Computed values

- KAgO<sub>2</sub> (space group C2/m, monoclinic): RPA@r2SCAN energy relative to the Pmmm structure 14.91 meV/atom